Computed values

We ran DFT-LDA on trigonal F₆LiSrZn (11-20) (P312) (7.7 Å slab) and found that its theoretical band-gap energy is 0.0 eV.